Calculated properties

When the reaction Ca-O + HF → Ca-F + H-O of one molecule with one Ca-O bond in amorphous CaMgSi2O6 (at one 2.31 Å bond picked for a low transition state, with the attacked Ca bonded to 6 O, and the leaving O to 1 Si and 2 Ca at angles of 108° and 132° to the bond) is calculated with r²SCAN on r²SCAN+rVV10 geometries (remark: the same calculation in r2SCAN+rVV10 missed its lab check on reaction energies; a learned potential made the glass; other bonds change too; the search is unsure in glasses with a metal; the molecule falls apart with no barrier; the attacked bond doesn't fully break), the ΔE_r with respect to the isolated gas molecule and the empty glass host (exothermic if < 0) is -1.53 eV.
We ran PBEsol + harmonic transition-state theory on rescaled r²SCAN geometries and vibrations on He migration by the interstitial mechanism in Ta (P42/mnm) (in the fastest direction, nearly isotropic) (remark: not checked against measurements) and found that its log10 of the diffusion coefficient in m²/s at 100 °C is -12.8, its log10 of the diffusion coefficient in m²/s at 400 °C is -10.0, its log10 of the diffusion coefficient in m²/s at 800 °C is -8.6, its diffusion activation energy Q (from the slope of the Arrhenius plot at 400 °C) is 0.46 eV and its base-10 logarithm of the Arrhenius prefactor for diffusion in m²/s at 400 °C is -6.5.
When an ordered alloy with Pb on 1 of 16 Ge sites in Ge (Fd-3m) (neutral Ge15Pb cell of symmetry F-43m, in shear on (111) along [11-2], other stresses relaxed) is calculated with DFT-r2SCAN, the strain energy at 21% shear strain is 100.6 meV per atom, the strain energy at 24.5% shear strain is 127.5 meV per atom, the strain energy at 28% shear strain is 154.8 meV per atom, the strain energy at 31.5% shear strain is 182.1 meV per atom, the strain energy at 35% shear strain is 209.6 meV per atom and the strain energy at 38.5% shear strain is 235.8 meV per atom.
When the reaction MoHCp(CO)3* + H* → MoCp(CO)3* + H2* on Mo(110) precovered with 11.4 H per nm² (surface cell area 1.75 nm²) is calculated with rev-vdW-DF2 (remark: this method missed its lab check on clean surfaces' barriers; it may split as it lands; the barrier may be far too high, as the path may not begin at the reactant's lowest pose; only an estimate, as no saddle converged), the activation barrier with respect to the separately adsorbed reactants is 0.88 eV.
When a Ga atom (bonded to 4 O at 1.80 to 1.94 Å) in amorphous gallium-zinc oxide (5:1 Ga:Zn) (defect-free quenched configuration #8) is calculated with DFT-r2SCAN (remark: such values missed their lab check; a learned potential made the glass), the ⁷¹Ga quadrupolar coupling constant C_Q is 17.7 MHz and the electric-field-gradient (EFG) asymmetry η is 0.72.
We ran G0W0@ωB97X-D3(BJ)//ωB97X-D3(BJ) on gaseous RuCpMe(CO)2 (name: dicarbonyl(cyclopentadienyl)(methyl)ruthenium) (remark: not checked against measurements) and found that its negative of the energy of occupied level 19 relative to vacuum, counted from the highest, degenerate levels grouped is 21.2 eV, its negative of the energy of occupied level 20 relative to vacuum, counted from the highest, degenerate levels grouped is 23.1 eV, its negative of the energy of occupied level 21 relative to vacuum, counted from the highest, degenerate levels grouped is 27.5 eV and its negative of the energy of occupied level 22 relative to vacuum, counted from the highest, degenerate levels grouped is 34.1 eV.
We ran ωB97M-V with measured sublimation enthalpies and rev-vdW-DF2's formation energy of the solid on the reaction 1/2 [ScCl3]2(g) + 5/2 SiH3CH3(g) → ScSi(s) + 3/2 SiCl2(g) + 5/2 H2(g) + 5/2 CH4(g) (remark: this method missed its lab check) and found that its enthalpy of reaction at 298 K is 2.55 eV.
When the reaction B-O + HCl → B-Cl + H-O of one molecule with one B-O bond in BSG dielectric containing four boron atoms per 15 silicon atoms (represented by Si₃₀B₈O₇₂) (for one 1.37 Å B–O bond selected for low product energy, attacked B coordinated by 3 O, leaving O by 2 B, B–O–B angle 130°) is calculated with PBE0-D3(BJ) on r²SCAN+rVV10 geometries (remark: the glass is a bond-switching model), the calculated Γ-point band gap of the cell before the molecule is introduced is 8.28 eV, the calculated E_g (supercell, Γ, pre-reaction complex) is 8.21 eV, the calculated zone-center band gap of the transition-state supercell is 7.28 eV and the calculated E_g(Γ) of the product cell is 8.03 eV.
We ran rev-vdW-DF2 on r²SCAN+rVV10 geometries on one H atom on free-standing graphene with a divacancy whose 4 rim atoms are replaced by N and O in turn (remark: barely checked against measurements) and found that its adsorption energy E_ads at the most favourable site (referenced to the free atom, positive means bound) is 3.22 eV, its formation energy at the deepest site with ½ H₂ as reference is -0.80 eV and its deepest-site energy referenced to an adatom on the defect-free sheet is -2.28 eV.
When a gain peak (mostly the N-C stretch of CH3 bonded to N) in the infrared difference spectrum (after less before, reacting groups only, field normal to the surface, 20 cm-1 line width) of the step O-H* + Hf(NEtMe)4 → O-Hf(NEtMe)3* + HNEtMe on Si(100)-(2×1), with one OH and one H on each dimer, and every OH on the same side of the row (1.2 nm² cell) is calculated with r²SCAN+rVV10 (remark: the product may have lower forms), the harmonic vibrational wavenumber ν̃ is 1144 cm-1.
When Ga–O bond cleavage in GaCl₂(H₂O)-OGa(OH)₂(H₂O) (a cluster model of Ga₂O₃) by F⁻ in aqueous solution (microsolvated by 3 extra waters, 1 mol/L etchant, metal binds the entering ligand first) is calculated with LC-ωPBE-D3(BJ)/SMD//B3LYP-D4 (remark: this method missed its lab check; the change with temperature is unreliable; the metal has fewer neighbors than in many solids, so may react far more easily than its film; the metal may hold too few waters; ωB97M-V's barriers on metals are below measured ones; forms with a further bridge, which can be much lower, were left out), the common logarithm of the transition-state theory (TST) rate per bond per second in 1 molar etchant at 80 °C is 7.5.
We ran RPBE//r²SCAN+rVV10 on the etch step (*O)2Si(OH)2 + HF(g) + NH3(g) → (*O)2SiF(OH) + H2O(g) + NH3(g) (HF replacing OH, with NH3 as the proton's relay) on α-quartz SiO2(0001) with 9.7 geminal silanols per nm² (1.44 nm² cell) (remark: r2SCAN+rVV10 missed its lab check on barriers; a barrierless path may exist; a higher saddle may lie on the way; the saddle covers only a later part of the step; the saddle may be that of another motion) and found that its E_a from the adsorbed state is 0.88 eV, its transition state energy with respect to the separated reactants is 0.16 eV and its overall barrier including desorption (largest rise from any state to a later one) is 0.88 eV.
When Si₃H₈ adsorbed on the Si-terminated (111) face of C54-type TiSi₂ after preadsorption of 5.9 I atoms per nm² (surface cell area 1.36 nm²) is calculated with optB88-vdW//rev-vdW-DF2 (remark: the same calculation in rev-vdW-DF2 missed its lab check on clean surfaces; it may split as it lands; the layer has a lower arrangement that the search missed), the E_ad (negative = bound) is -0.65 eV.
When antipolar o-ZrO₂ (Pbca) (polar-phase (011) in-plane lattice, ε_∥ = -1%, this phase in its lowest-energy epitaxial orientation) is calculated with DFT-PBEsol (remark: not checked against measurements), the ΔE relative to the polar Pca2_1 film is -13.4 meV per formula unit.
When AlH(CH₃)₂* dissociation to Al(CH₃)₂* and H* on the Al/Rh-terminated RhAl(110) surface at a preadsorbed F coverage of 11.9 nm⁻² (surface cell area 1.01 nm²) is calculated with RPBE//rev-vdW-DF2 (remark: this method puts whole depositions too far uphill; the surface itself rearranges; an adsorbed state may be short-lived; it may split as it lands; the layer rearranges into a lower form than its reference; the layer has a lower arrangement that the search missed; may include a further rebuilding of the surface), the reaction energy for separately adsorbed reactants and products is -0.84 eV.
We ran r²SCAN+rVV10 on NF3 adsorbed on bare monoclinic HfO2(001) (coverage 0.95 per nm², intact) (remark: the surface is metastable, as it has a lower form; at best metastable, as a reacted form is lower in r2SCAN+rVV10) and found that its shortest interfacial F-Hf bond, adsorbate F to substrate Hf is 2.41 Å and its largest Δd(F-N) on adsorption is 0.151 Å.
When a Si atom (bonded to 3 C and N) of intact adsorbed SiMe3(NMe2) on adsorbate-free β-Ga₂O₃(010) (adsorbed at a surface density of 0.73 × 10¹⁴ per cm²) is calculated with HSE06 ΔSCF on r²SCAN+rVV10 geometries (remark: its lab check passed, but had no case like this; the surface is metastable, as it has a lower form), the Si 2p3/2 BE (vs. E_vac of the adsorbate-free surface, one-point calibration to experiment) is 106.96 eV.
We ran rev-vdW-DF2 on r²SCAN+rVV10 geometries on the reaction B-C + CH3OH → B-OCH3 + H-C of one molecule with one B-C bond in amorphous SiBCN (hydrogen content 8 at.%, cell composition Si₂₈B₂₄N₅₄C₈H₁₀) (one representative reaction site, r(B–C) = 1.6 Å, first shell of attacked B: 2 N + 1 C, of leaving C: 2 B + 2 Si, at 92°, 118° and 121° from the C–B bond) (remark: barely checked against measurements; the glass is a bond-switching model; this glass's gap and easiest reactions may be those of defects; probably about 0.2 eV too low, to judge by coupled cluster on molecules) and found that its ΔE‡ (relative to the separated gas molecule and glass) is 2.47 eV.
When adsorbed layer of P atoms on Al-terminated NiAl(100) (surface cell area 1.0 nm²) is calculated with rev-vdW-DF2, the WF at 10.0 per nm² is 5.35 eV, the Δq_Bader per adsorbate (mean, negative for electron gain) at 10.0 nm⁻² is -0.76 e, the WF at 12.1 per nm² is 5.29 eV, the Δq_Bader per adsorbate (mean, negative for electron gain) at 12.1 nm⁻² is -0.62 e, the WF at 13.1 per nm² is 5.28 eV and the Δq_Bader per adsorbate (mean, negative for electron gain) at 13.1 nm⁻² is -0.67 e.
We ran LAK on r²SCAN geometries on a Zn atom (with a share of the trapped electrons; neighbours O at 2.01, 2.01 and 2.12 Å; nearest metal Zn at 2.42 Å; 4.44 Å from the defect) at interstitial H (charge -1; as a hydroxyl; nearest metals Zn at 2.5 Å, Ga at 2.7 Å, Zn at 2.7 Å, In at 2.9 Å and In at 2.9 Å) in amorphous In-Ga-Zn oxide (In:Ga:Zn = 2:1:3) (remark: such values missed their lab check; a learned potential made the glass; it may ionize in a larger cell; metals trap two of the electrons, and in HSE06 such forms are almost never as stable as charge +1; includes a lasting rearrangement of the glass) and found that its ⁶⁷Zn quadrupole coupling C_Q (eQV_zz/h) is 26.5 MHz and its electric-field-gradient (EFG) asymmetry η is 0.46.
When Cl trapped at a vacancy of Ta in Ta2AlC (P63/mmc) (Cl next to 3 Al and 1 Ta) is calculated with DFT-r2SCAN (remark: rough, from a coarse k-mesh), the defect relaxation volume is 7.3 Å3.
When Ge at the P position (Ge(P)) in zinc-blende GaP (charge 0, spin 1/2, about C1 symmetry, nucleus: P with 4 Ga at 2.36 to 2.39 Å, 3.8 Å from the atom with the most spin) is calculated with DFT-HSE06 (remark: sensitive to the k-mesh; the isotropic part lacks core polarization), the A_iso(³¹P) is 36.3 MHz and the ³¹P dipolar HFC A_dip (A∥ = A_iso + 2A_dip) is 22.9 MHz.
We ran TASK on r²SCAN geometries on anatase TiO2 (I41/amd) with Sb on 1.56% of the Ti sites (4.6×10²⁰ cm⁻³) (periodic array of neutral dopants, at the undoped r2SCAN lattice, no spin-orbit coupling) (remark: not checked against measurements) and found that its impurity potential seen by electrons 0.12 eV from E_C at a crystal momentum transfer of 0.66 Å⁻¹ (rms matrix element × V_cell) is 35 eV Å³.
When a parallel bilayer of H-WTe2 midway between AbA BcB and AbA CaC stacking (stacking listed bottom to top, anions in uppercase) is calculated with optB86b-vdW (remark: not checked against measurements; sensitive to the choice of valence shells), the stacking energy relative to AbA BcB is 21.11 meV per unit cell and the interlayer distance between facing atomic planes is 3.615 Å.
We ran DD-r²SCAN on Bi on Sn's site in rutile SnO2 (P42/mnm) (net spin 0 μB at charge +1 and 1 μB at charge 0) (remark: such barriers missed their lab check, and real ones can be far lower) and found that its E_b,p (classical, CC diagram, q = 0 before capture) is 0.98 eV.
We ran DFT-HSE06 on a Ga dangling bond (backed by three N) with added SH near the interface of Al2SiO5 on GaN(0001) (Al₂SiO₅/GaN interface 1, gallium-polar (0001) orientation of the GaN, 0.8 Å into the GaN) (remark: one site in one model; the site was built around H, so may be tight; a lower structure may be missing; a nearby site is lower; a lower state of another sort isn't counted; its depth differs with its charge; not checked against measurements) and found that its dissociation energy into the defect plus a free SH radical (positive if bound), charge +1 conserved is -1.13 eV.
We ran RPBE//rev-vdW-DF2 on the reaction Ni(acac)2* → Ni(CH3C(O)CHC(CH2)O)(acac)* + H* on Ni/Si-terminated NiSi(111) precovered with 5.2 Cl per nm² (1.54 nm² cell, acac: acetylacetonate) (remark: the layer rearranges into a higher form than its reference, and a lower one may exist; the search may have missed a lower arrangement of the layer; it binds differently on the clean surface) and found that its ΔE_a,app (covered − clean), with gas-phase reference states is 2.39 eV.
When a single Sb adatom at a close-packed step of Cu(100) is calculated with transition-state theory on r²SCAN+rVV10 (remark: this method missed its lab check on barriers), the hopping rate per path along the step edge, at its foot, at 25 °C is 1.6e+07 s⁻¹, the hopping rate per path along the step edge, at its foot, at 100 °C is 1.7e+08 s⁻¹, the hopping rate per path along the step edge, at its foot, at 250 °C is 2.6e+09 s⁻¹ and the hopping rate per path along the step edge, at its foot, at 400 °C is 1.2e+10 s⁻¹.
When the surface reaction CCHCHCHCCC_ads → CCHCHCHC_ads + C2_ads at the Al/Ru-terminated (110) surface of RuAl is calculated with harmonic transition-state theory on r²SCAN+rVV10//rev-vdW-DF2 (remark: the same calculation in rev-vdW-DF2 missed its lab check on barriers; the slab's lower magnetic state isn't used), the decadic logarithm of the forward rate coefficient in s⁻¹ at 200 °C is 6.3, the decadic logarithm of the forward rate coefficient in s⁻¹ at 300 °C is 7.5, the decadic logarithm of the forward rate coefficient in s⁻¹ at 400 °C is 8.3 and the lg(k_rev/s⁻¹) at 300 °C, site-normalised, unit coverages is 4.1.
We ran r²SCAN+rVV10 on polar o-HfO₂ with 18.8% of the cations replaced by Pr and 4.69% of the O sites left vacant as compensation (0 GPa, Hf₂₆Pr₆O₆₁ quasirandom supercell, single configuration, single domain, 1-axis on the long axis, 3-axis on the polarization vector as defined from cubic fluorite) (remark: not checked against measurements; the polar phase is strongly distorted) and found that its elastic stiffness constant C11 is 349 GPa, its elastic stiffness constant C22 is 361 GPa, its elastic stiffness constant C33 is 357 GPa, its elastic stiffness constant C23 is 136 GPa, its elastic stiffness constant C13 is 119 GPa and its elastic stiffness constant C12 is 136 GPa.
When an O atom (bonded to 1 In and 2 Ga; 3.74 Å from the defect) at an O vacancy holding two H (charge 0; as two H on metals; the missing O was bonded to 3 Ga; nearest metals Ga at 1.9 Å, Ga at 2.0 Å, Ga at 2.1 Å, Ga at 3.7 Å and Ga at 3.9 Å) in amorphous indium-gallium oxide (1:5 In:Ga) is calculated with DFT-r2SCAN (remark: such values missed their lab check; a learned potential made the glass), the ¹⁷O C_Q is 6.07 MHz and the electric-field-gradient (EFG) asymmetry η is 0.40.
We ran binary-encounter-Bethe (BEB) theory on G0W0 levels//ωB97X-D3(BJ) on gaseous BHI2 (name: diiodoborane) (remark: not checked against measurements) and found that its total electron-impact ionization cross section at 10 eV is 0.0446 Å², its total electron-impact ionization cross section at 12 eV is 1.31 Å², its total electron-impact ionization cross section at 15 eV is 3.80 Å², its total electron-impact ionization cross section at 20 eV is 7.21 Å², its total electron-impact ionization cross section at 30 eV is 11.1 Å² and its total electron-impact ionization cross section at 50 eV is 13.2 Å².